Simulation summary

We ran PBE on rock-salt SnP [Fm3̄m, #225] and found that its density of states within about 0.4 eV of the Fermi energy is 0.354 states/eV per atom, its Voigt–Reuss–Hill shear modulus is 38.11 GPa, its modulus of elasticity (Hill average) is 97.68 GPa, its C11 is 156.1 GPa, its C12 is 33.75 GPa and its C44 is 27.48 GPa.

When vanadium substituting for titanium (site 1 of 4) in C1 N5 Ti6 [P2/m, #10] (8.33% V-doped) is calculated with r²SCAN, the density of states within about 0.4 eV of the Fermi energy is 0.402 states/eV per atom.